First-principles data

orthorhombic O<sub>2</sub>Si (Pna2<sub>1</sub>), (001) biaxial strain, ε = -3%
functional: PBE+D3(BJ)
orientationally averaged effective hole mass (harmonic average): 3.284 mₑ

hexagonal K<sub>6</sub>Se<sub>4</sub>Zn (P6<sub>3</sub>mc), (0001) biaxial strain, ε = -1.5%
functional: r2SCAN
remark: doubtful
orientationally averaged effective hole mass (harmonic average): 1.342 mₑ